First-principles data

| crystal | space group | theory | heat of formation [eV per atom] |
|---|---|---|---|
| Sn4C3O | Cmmm | r2SCAN meta-GGA | 0.7 |